Computed values

optPBE-vdW run on MgHgSiGeAs4 (space group I-4) finished: formation energy per atom = -0.12 eV per atom
PET-OMAD-S (machine-learned potential) run on Sc2Ga3AlN6 (scandium gallium aluminum nitride) (space group Cmmm) finished: formation energy per atom = -0.93 eV per atom
rev-vdW-DF2 run on Pb4SnTe5 (space group R-3m) finished: formation energy per atom = -0.40 eV per atom
HSE06 hybrid DFT run on Sr-Rh-Ga compound SrRhGa (space group P4/nmm) finished: formation energy per atom = -0.76 eV per atom
PET-OMat-S (machine-learned potential) run on AgIn3 (space group P4/mmm) finished: formation energy per atom = 0.00 eV per atom
MS-B86bl run on Eu-Pd-Pt-Ag compound EuPd2Pt2Ag (space group Imm2) (remark: doubtful: it includes the strain energy of another functional's geometry) finished: formation energy per atom = -0.50 eV per atom
DFT (PBEsol) run on LaOH (space group R-3m) finished: formation energy per atom = -2.24 eV per atom
r2SCAN meta-GGA run on SrVF6 (strontium vanadium fluoride) (space group R-3m) finished: formation energy per atom = -3.59 eV per atom
r2SCAN meta-GGA run on Mg3Zn3GeO8 (space group C2/m) finished: formation energy per atom = -2.19 eV per atom
r2SCAN meta-GGA run on Ta-Ni compound TaNi2 (space group Cmmm) finished: formation energy per atom = -0.12 eV per atom
WC run on SrZn2GaSi (strontium zinc gallium silicide) (space group I4mm) (remark: doubtful: it includes the strain energy of another functional's geometry) finished: formation energy per atom = -0.37 eV per atom
PET-OMat-S (machine-learned potential) run on IrBiP (iridium bismuth phosphide) (space group P21/c) finished: formation energy per atom = -0.37 eV per atom
DFT (PBEsol) run on NaGaO2 (sodium gallium oxide) (space group R-3m) finished: formation energy per atom = -1.62 eV per atom
PET-MAD-S 1.6 (machine-learned potential) run on Au2CuSbSe4 (space group I-42m) finished: formation energy per atom = -0.02 eV per atom
DFT-LDA run on Ti3Mo4 (space group R-3m) (remark: doubtful: it includes the strain energy of another functional's geometry) finished: formation energy per atom = -0.12 eV per atom
DFT (PBEsol) run on SrSnF6 (strontium tin fluoride) (space group R-3m) finished: formation energy per atom = -3.04 eV per atom
HSE06 hybrid DFT run on Ba-Zn-In compound BaZn3In (space group I4mm) finished: formation energy per atom = -0.24 eV per atom
HSE06 hybrid DFT run on TiWN2 (space group P-6m2) (remark: doubtful: it includes the strain energy of another functional's geometry) finished: formation energy per atom = -0.81 eV per atom
DFT-LDA run on Mg2Pt4Zn2B (magnesium platinum zinc boride) (space group I4/mmm) finished: formation energy per atom = -0.62 eV per atom
r²SCAN+D4+SOC run on InGa2Al2As5 (indium gallium aluminum arsenide) (space group R3m) (remark: doubtful: it includes the strain energy of another functional's geometry) finished: formation energy per atom = -0.48 eV per atom
PBEsol+D3 run on Ag4CuAu3As4 (silver copper gold arsenide) (space group I-42m) (remark: doubtful: it includes the strain energy of another functional's geometry) finished: formation energy per atom = 0.14 eV per atom
PET-MAD-S 1.6 (machine-learned potential) run on HfZr3GeSi (space group C2) finished: formation energy per atom = -0.80 eV per atom
DFT-LDA run on Ti3TeSe5 (space group P31m) (remark: doubtful: it includes the strain energy of another functional's geometry) finished: formation energy per atom = -1.07 eV per atom
vdW-DF-cx run on Au2Ga2SeTe3 (space group C2) finished: formation energy per atom = -0.09 eV per atom